Computed values

orthorhombic MnFe3 (space group Pmma, orthorhombic), under uniaxial strain of +1.5% in the [100] direction | GGA-PBEsol | density of states within about 0.2 eV of the Fermi level: 1.143 states/eV per atom | spin polarisation near the Fermi level: 47.96 % | largest spin moment on one atom: 2.207 μB | energy relative to the unstrained cell: 2.210 meV/atom | uniaxial stress, positive in tension: 4.309 GPa
orthorhombic Au6InSn (space group Cmmm, orthorhombic) | r²SCAN | density of states within about 0.2 eV of the Fermi level: 0.346 states/eV per atom
trigonal Sc3As2Se (space group P-3m1, trigonal) | LDA+SOC | density of states within about 0.2 eV of the Fermi level: 0.301 states/eV per atom
tetragonal CuO (space group P4/nmm, tetragonal) | r²SCAN+rVV10 | density of states within about 0.2 eV of the Fermi level: 0.447 states/eV per atom | mean Fermi velocity: 5.269 10⁵ m/s | energy relative to the Cmce structure: 60.43 meV/atom